Computed values

Within r2SCAN meta-GGA, TiSiC2 (P63mc) (remark: doubtful: it includes the strain energy of another functional's geometry) is found to have an energy of formation of -0.23 eV/atom.
Within revPBE+D3(BJ), PbCd2SSe2 (I-4m2) is found to have an energy of formation of -0.47 eV/atom.
Pb2ZrTiO6 (lead zirconate titanate 50/50) (Pmm2) was studied in RPBE (remark: doubtful: it includes the strain energy of another functional's geometry), where its energy of formation equals -2.20 eV/atom.
Within DFT (PBE), Zn5STe4 (R3m) is found to have an energy of formation of -0.49 eV/atom.